Within PET-OMat-S (machine-learned potential), In2GaAs3 (I-4m2) is found to have an atomic volume of 27.7 Å³ per atom.
A neutral Al-on-P antisite (site 5 of 6) in GaAl5P6 (P3m1) (36-atom cell) was studied in HSE03 (remark: doubtful: the moment doesn't fit the electron count, so bands are partly filled on this k-mesh), where its calculated widest band gap in the vicinity of the Fermi level equals 0.517 eV, its calculated HOMO-LUMO gap equals 0.000 eV, its net μ_spin per cell equals 1 μ_B and its highest spin moment of any atom equals 0.088 μ_B.
Within r²SCAN, Mo substituting for Hf in C15 HfZn2 (Fd-3m) (1 in 8) is found to have an energy of substitution of 0.27 eV.
A sheet of WMoO4 (Cm) (2 layers) was studied in CHGNet 0.3.0+D3(BJ) (machine-learned potential), where its cleavage energy equals 0.53 J/m².
An atomically thin sheet of Ga2SeS (P-3m1) (4-layer stack) was studied in PBEsol+D3(BJ), where its electron affinity (EA) equals 3.89 eV.
alpha-CdSO4(1 0 0) surface (6.6 Å thick) was studied in GGA-PBE, where its ⟨dNN⟩ equals 1.616 Å, its slab thickness between the outermost nuclei equals 5.641 Å and its shortest interatomic distance equals 1.479 Å.
An atomically thin sheet of MnSb2F12 (P-1) (2-layer stack) was studied in r2SCAN+rVV10, where its magnetic moment equals 0.33 μB/atom.
Within HSEsol, the (11-20) surface of BiSb (R3m) (13.3 Å film) is found to have a calculated minimum direct band gap of 0.532 eV.
Va_{Se}⁰ (site 2 of 2) in Cd4SSe2Te (P3m1) (32-atom cell, μi = μi(pure element)) was studied in GGA-PBEsol (remark: doubtful: it includes the strain energy of another functional's geometry), where its energy of formation equals 3.42 eV.
Within r²SCAN, a neutral C interstitial in Ca4In2N (I41/amd) (28-atom cell) is found to have a N(E) within ~0.4 eV of EF of 0.331 states/eV per atom.
A neutral O vacancy (next to 1 Nb, 1 Ru and 1 Ti) in TiRu2NbO8 (Cmmm) (24-atom cell) was studied in r²SCAN, where its N(E) within ~0.4 eV of EF equals 0.329 states/eV per atom, its spin polarization around the Fermi energy equals -70.66 % and its net μ_spin per cell equals 5.998 μ_B.
Within LDA, Sb_{Se} (site 2 of 2) in Ti2VS4Se2 (P3m1) (1/8 substitution) is found to have a N(E) within ~0.4 eV of EF of 0.477 states/eV per atom, a spin polarization around the Fermi energy of 17.89 %, a net μ_spin per cell of 3.724 μ_B and a highest spin moment of any atom of 1.186 μ_B.
Cu substituting for Mg (8-fold site) in Li4Mg3Cd (R-3m) (1 in 12) was studied in r²SCAN, where its energy of substitution equals 0.54 eV.
Within GGA-PBEsol, Si2CGe(11-20) surface (P3m1) (8.6 Å thick) is found to have an electron work function of 4.51 eV.
A slab model of the (100) surface of BaMgGe (around 12 Å in thickness) was studied in r²SCAN, where its electron work function equals 2.89 eV.
An atomically thin sheet of MnBi2Te4 (in-plane strain εxx = εyy = +0.8%) was studied in WC, where its E_vac − E_VBM equals 4.74 eV.